At the r2SCAN meta-GGA level, substitutional N at the O site in amorphous InGaZnO4 (first shell of the O site before the defect is introduced: Ga at 1.86 Å, Zn at 1.97 Å, In at 2.21 Å) (remark: a learned potential made the glass; not checked against measurements, and a related check on crystals missed; one site in one model) shows a (+/-) thermodynamic transition level above the valence band edge of 1.00 eV.
According to r2SCAN meta-GGA, N on Al's site in wurtzite AlN in P63mc (net spin 2 μB at charge -2 and 1 μB at charge -3, in a metastable form at charge -3) (remark: this method missed its lab check) has a (2-/3-) thermodynamic transition level above the valence band edge of 3.56 eV and a (2-/3-) thermodynamic transition level below the conduction band edge of 1.34 eV.